With band alignment in G0W0 (on r²SCAN's bands), we obtain for the (010) K₂GeAs₂ surface (Ibam, No. 72) a G0W0 ionization potential of 3.84 eV and a one-shot GW electron affinity at the most stable facet of 1.93 eV.